gas-phase reaction MoH6 → MoH5 + H by a collision-limit estimate on ωB97M-V//PBE0-D3(BJ) (remark: not checked against measurements) -> upper limit of log10 k∞ (k∞ in s⁻¹) at 200 °C -10.6, upper limit of log10 k∞ (k∞ in s⁻¹) at 300 °C -5.6, upper limit of log10 k∞ (k∞ in s⁻¹) at 400 °C -2.2
the gas-phase reaction Nb(vinyl)F4 → NbF4 + vinyl by a collision-limit estimate on ωB97M-V//PBE0-D3(BJ) (remark: not checked against measurements) -> upper limit of log10 k∞ (k∞ in s⁻¹) at 200 °C -9.5, upper limit of log10 k∞ (k∞ in s⁻¹) at 300 °C -4.5, upper limit of log10 k∞ (k∞ in s⁻¹) at 400 °C -1.0
gas-phase reaction [Mg(vinyl)2]2 → 2 Mg(vinyl)2 by a collision-limit estimate on ωB97M(2)//PBE0-D3(BJ) (remark: not checked against measurements) -> upper limit of log10 k∞ (k∞ in s⁻¹) at 200 °C 4.7, upper limit of log10 k∞ (k∞ in s⁻¹) at 300 °C 7.4, upper limit of log10 k∞ (k∞ in s⁻¹) at 400 °C 9.2
gas-phase reaction NbO(OMe)3 → NbO(OMe)2 + OMe by a collision-limit estimate on r2SCAN-D4//PBE0-D3(BJ) (remark: not checked against measurements) -> upper limit of log10 k∞ (k∞ in s⁻¹) at 200 °C -28.4, upper limit of log10 k∞ (k∞ in s⁻¹) at 300 °C -20.0, upper limit of log10 k∞ (k∞ in s⁻¹) at 400 °C -14.1
the gas-phase reaction Co(Me-amd)3 → Co(Me-amd)2 + Me-amd, Me-amd: N,N'-dimethylacetamidinato by a collision-limit estimate on ωB97M(2)//PBE0-D3(BJ) (remark: not checked against measurements; the functionals disagree widely; far from the other functionals; a ground state's spin is unsure) -> upper limit of log10 k∞ (k∞ in s⁻¹) at 200 °C -7.2, upper limit of log10 k∞ (k∞ in s⁻¹) at 300 °C -2.1, upper limit of log10 k∞ (k∞ in s⁻¹) at 400 °C 1.6
gas-phase reaction Co(CO)2(NO)(thf) → Co(CO)2(NO) + THF, thf: tetrahydrofuran by a collision-limit estimate on ωB97M(2)//PBE0-D3(BJ) (remark: not checked against measurements) -> upper limit of log10 k∞ (k∞ in s⁻¹) at 200 °C 8.6, upper limit of log10 k∞ (k∞ in s⁻¹) at 300 °C 10.4, upper limit of log10 k∞ (k∞ in s⁻¹) at 400 °C 11.6
gas-phase reaction LaCp2Me → LaCp2 + Me by a collision-limit estimate on r2SCAN-D4//PBE0-D3(BJ) (remark: not checked against measurements) -> upper limit of log10 k∞ (k∞ in s⁻¹) at 200 °C -10.1, upper limit of log10 k∞ (k∞ in s⁻¹) at 300 °C -5.5, upper limit of log10 k∞ (k∞ in s⁻¹) at 400 °C -2.2
gas-phase reaction [MgPh2]2 → 2 MgPh2 by a collision-limit estimate on r2SCAN-D4//PBE0-D3(BJ) (remark: not checked against measurements) -> upper limit of log10 k∞ (k∞ in s⁻¹) at 200 °C 2.4, upper limit of log10 k∞ (k∞ in s⁻¹) at 300 °C 5.5, upper limit of log10 k∞ (k∞ in s⁻¹) at 400 °C 7.6